First-principles data

formula & case & method & remark & ZPE-uncorrected reaction energy (electronic energies only) [eV] & Gibbs free energy of reaction at 200 °C and 1 bar partial pressure of each gas [eV] & Gibbs free energy of reaction at 300 °C and 1 bar partial pressure of each gas [eV] & Gibbs free energy of reaction at 400 °C and 1 bar partial pressure of each gas [eV] \\
\hline
reaction Ru(Me-amd)2(CO)2(g) + 3/2 SiH4(g) → Ru(s) + 3/2 SiH3N(C(CH3)(NCH3))(CH3)(g) + 1/2 C2H6(g) + CH2NH(g) + 2 CO(g) & Me-amd: N,N'-dimethylacetamidinate & rev-vdW-DF2 & this method missed its lab check, putting depositions too far uphill & 1.52 & -0.42 & -0.81 & -1.20 \\